Calculated properties

low-density a-InGaZnO$_4$ (ρ = 5.24 g/cm³), Zn atom (bonded to 3 O; to 4 O without the defect; 2.25 Å from the defect) at an O vacancy (charge +2; the missing O was bonded to 1 In, 1 Ga and 1 Zn; nearest metals Zn at 2.2 Å, Ga at 3.0 Å, Zn at 3.4 Å, In at 3.4 Å and Zn at 3.4 Å) | DFT (r2SCAN) (remark: not checked against measurements; a learned potential made the glass; the structure isn't a minimum in HSE06; includes a lasting rearrangement of the glass; without the cell's charged background, about 0.2 eV higher per unit of positive charge; with the core hole its sign may differ) | initial-state Zn 1s core-level binding energy shift relative to the Zn average in the defect-free film 0.19 eV | initial-state contribution to the Zn 1s binding energy shift, referenced to the same atom with no defect present 0.47 eV
amorphous InGaZnO_x (In/Ga/Zn molar ratio 3/1/1), Zn atom (bonded to 4 O; to 5 O without the defect; 3.68 Å from the defect) at interstitial H (charge -1; as H on metal; nearest metals In at 1.8 Å, In at 2.2 Å, Ga at 2.9 Å, In at 3.0 Å and Zn at 3.7 Å) | DFT (r2SCAN) (remark: not checked against measurements; a learned potential made the glass; usually not the lowest form at this charge; includes a lasting rearrangement of the glass; without the cell's charged background, about 0.2 eV higher per unit of positive charge; with the core hole its sign may differ) | initial-state Zn 1s core-level binding energy shift relative to the Zn average in the defect-free film 0.01 eV | initial-state contribution to the Zn 1s binding energy shift, referenced to the same atom with no defect present -0.06 eV